Calculations on S at the coincidence interface of Cu(111) with Mo(110) (most stable site, one solute atom per 1.11 nm², matched at 10:8 surface cells, rotated by 5.3°, Mo strained by 0.3% and -1.7%) with DFT-r2SCAN (remark: an idealized interface, with no sites tried inside the Mo) yield a r_min(S–Cu) measured from the solute of 2.33 Å, a r_min(S–Mo) measured from the solute of 2.43 Å, a q_Bader of the S solute of -0.89 e and a Voronoi atomic volume of segregated S of 13.1 Å³.